First-principles data

DD-PBE0 on HSE06 geometries predicts that the point defect Ru_Al in wurtzite aluminum nitride [P63mc, no. 186] (charge -1, spin 1, about C3v symmetry, nucleus: Al with 4 N at 1.86 to 1.93 Å, 3.21 Å from the atom with the most spin, mean of 3 alike) (remark: the ground state is unsure; the isotropic part lacks core polarization) has a ²⁷Al Fermi contact coupling A_iso of 4.87 MHz and a ²⁷Al anisotropic hyperfine constant b (A∥ = a + 2b) of 0.53 MHz. PBEsol on HSE06 geometries gives a nearest-neighbor Ga_Al–Ga_Al pair in sapphire (alumina) (charge +1, spin 1/2, about C1 symmetry, nucleus: Al with 6 O at 1.84 to 1.96 Å, 1.91 Å from the atom with the most spin) (remark: the isotropic part lacks core polarization) a ²⁷Al Fermi contact coupling A_iso of -11.5 MHz and a ²⁷Al anisotropic hyperfine constant b (A∥ = a + 2b) of 0.57 MHz.